{"formula": "RbCaSbCl6", "sg": "P312", "xc": "MS2", "average electron effective mass [m₀]": 1.36}